According to r2SCAN, B19 WIr (biaxial ε_∥ = -0.75%, (010) plane) has a first-shell Ir bond distance (max.) of 2.790 angstrom and a strain perpendicular to the (010) plane of 0.428 %. According to r2SCAN, orthorhombic TiIr (Cmmm) (biaxial ε_∥ = +1.5%, (001) plane) has a first-shell Ir bond distance (max.) of 3.107 angstrom and a strain perpendicular to the (001) plane of -0.891 %. At the r2SCAN level, orthorhombic ReIr5 (Cmmm) shows a first-shell Ir bond distance (max.) of 2.825 angstrom. At the r2SCAN level, orthorhombic Mo2Ru2CoIrSi6 (Fmm2) shows a first-shell Ir bond distance (max.) of 2.525 angstrom.